DFT results

According to HSE06 at r2SCAN's lattice, the Ge-N pair (Ge$_{\mathrm{Al}}$–N$_{\mathrm{i}}$) in wurtzite AlN (defect charge -2, Cs point symmetry) has a length of the defect's N-Ge bond of 1.766 angstrom.